[LAK] Ga₂SnTe (I-42d, #122): theoretical band gap in LAK = 0.47 eV